When ordered Sc0.8Ga0.2N (Immm) is calculated with SCAN+rVV10, the me* is 0.32 m_0.